Computed values

r2SCAN+rVV10 predicts that AlMe2(OiPr) adsorbed on amorphous Si3N4 with 4.3 NH2 and 4.3 NH per nm² (coverage 0.86 per nm², intact) (remark: one small patch, and a learned potential made the glass; the surface is metastable, as it has a lower form) has a slab deformation energy of 0.30 eV, an adsorbate distortion energy of 0.66 eV, an adsorbate-surface interaction energy relative to the deformed fragments of -2.93 eV and a non-local van der Waals contribution to the adsorption energy of -0.53 eV.